{"formula": "regular-density glassy SiO2 (structure created by bond switching)", "case": "one HCl molecule, lowest-energy interstitial site of one cell, centre 3.18 Å from the nearest pristine host atom, shortest contact with the host H···O 1.93 Å, static configuration", "xc": "r2SCAN+rVV10", "remark": "the glass is a bond-switching model", "net AIM charge on the molecule [e]": -0.01, "internuclear distance of the molecule's bond [Å]": 1.294, "max. atomic displ. (host atoms) [Å]": 0.05, "glass-network distortion energy ΔE_dist [eV]": 0.02}
{"formula": "amorphous SiO2 containing one OH for every six silicon atoms (simulated as Si36O75H6)", "case": "one NO molecule, lowest-energy interstitial site of one cell, centre 3.14 Å from the nearest pristine host atom, shortest contact with the host N···H 2.10 Å, static configuration", "xc": "r2SCAN+rVV10", "remark": "the glass is a bond-switching model; the search can miss sites where the gas takes an electron or reacts", "net AIM charge on the molecule [e]": 0.01, "fraction of the free-molecule spin retained on the molecule": 0.97, "internuclear distance of the molecule's bond [Å]": 1.163, "max. atomic displ. (host atoms) [Å]": 1.06, "glass-network distortion energy ΔE_dist [eV]": 0.05}
{"formula": "glassy GeSe2", "case": "one N2 molecule, lowest-energy interstitial site of one cell, centre 3.3 Å from the nearest pristine host atom, shortest contact with the host N···Se 3.42 Å, static configuration", "xc": "r2SCAN+rVV10", "remark": "a learned potential made the glass", "net AIM charge on the molecule [e]": -0.05, "internuclear distance of the molecule's bond [Å]": 1.113, "max. atomic displ. (host atoms) [Å]": 0.27, "glass-network distortion energy ΔE_dist [eV]": 0.03}
{"formula": "glassy LaAlO3", "case": "one H2 molecule, saddle point at a single cell's diffusion bottleneck, whose center is 1.73 Å from the closest atom of the guest-free glass, closest contact d(H–O) = 1.53 Å", "xc": "r2SCAN+rVV10", "remark": "a learned potential made the glass; bonds of the glass change; for the intact gas, which may also react with the glass; the gas reacts beyond the saddle", "net AIM charge on the molecule [e]": -0.09, "internuclear distance of the molecule's bond [Å]": 0.800, "max. atomic displ. (host atoms) [Å]": 0.84, "glass-network distortion energy ΔE_dist [eV]": 0.56, "host distortion energy retained after the gas is removed [eV]": 0.04}
{"formula": "a-SiO_x with x = 1.75 (simulation cell: Si40O70)", "case": "one NH3 molecule, lowest-energy interstitial site of one cell, centre 2.69 Å from the nearest pristine host atom, shortest contact with the host N···Si 2.46 Å, static configuration", "xc": "r2SCAN+rVV10", "remark": "the glass is a bond-switching model", "net AIM charge on the molecule [e]": 0.08, "longest molecular bond length [Å]": 1.022, "max. atomic displ. (host atoms) [Å]": 0.16, "glass-network distortion energy ΔE_dist [eV]": 0.24}
{"formula": "glassy Hf2Si2O5N2", "case": "one H2O molecule, at one cell's bottleneck, in a ring of 2 Hf, 4 Si, 1 N and 5 O atoms, centred 1.72 Å from the nearest atom of the undisturbed glass, closest contact H to O 1.38 Å, at the transition state", "xc": "r2SCAN+rVV10", "remark": "a learned potential made the glass; for the intact gas, which may also react with the glass", "net AIM charge on the molecule [e]": -0.01, "longest molecular bond length [Å]": 0.988, "max. atomic displ. (host atoms) [Å]": 0.62, "glass-network distortion energy ΔE_dist [eV]": 1.58}
{"formula": "glassy Y2O3", "case": "one H2 molecule, at one cell's bottleneck, in a ring of 5 Y and 5 O atoms, centred 1.3 Å from the nearest atom of the undisturbed glass, closest contact H to O 1.81 Å, at the transition state", "xc": "r2SCAN+rVV10", "remark": "a learned potential made the glass; bonds of the glass change; for the intact gas, which may also react with the glass", "net AIM charge on the molecule [e]": -0.09, "internuclear distance of the molecule's bond [Å]": 0.782, "max. atomic displ. (host atoms) [Å]": 1.05, "glass-network distortion energy ΔE_dist [eV]": 1.00}
{"formula": "methyl-terminated OSG (SiCOH) with Me/Si = 1.0 (Si22C22O33H66 cell)", "case": "one Cl2 molecule, saddle point at a single cell's diffusion bottleneck, whose center is 1.17 Å from the closest atom of the guest-free glass, closest contact d(Cl–H) = 2.51 Å", "xc": "r2SCAN+rVV10", "remark": "the glass is a bond-switching model; for the intact gas, which may also react with the glass; one of the path's saddles is unconfirmed, so the barrier may be too low; the top is approximate, as no saddle converged", "net AIM charge on the molecule [e]": -0.03, "internuclear distance of the molecule's bond [Å]": 1.989, "max. atomic displ. (host atoms) [Å]": 2.39, "glass-network distortion energy ΔE_dist [eV]": 0.72}